Computed values

Ti-site-substituted SrTiO₃ in the perovskite structure (1 Zr per 4 f.u.), zero applied stress by LDA (remark: not checked against measurements) → E − 0.75 E(perovskite SrTiO₃) − 0.25 E(perovskite SrZrO₃) 65.8 meV per formula unit